Calculated properties

Fe2MnNi in P4/mmm, (001) in-plane biaxial strain of +1.6%, no out-of-plane cell relaxation; PBEsol (remark: doubtful); net magnetization: 0.76 μB per atom
GaMn2NPd in P4/mmm, at the lattice parameters of FePdMn2N; optB88-vdW+SOC; net magnetization: 1.14 μB per atom
HfMn2O9Sr3 in P-3m1; TASK; net magnetization: 0.00 μB per atom
AgCo6Cu in Pmm2; PBEsol; net magnetization: 1.26 μB per atom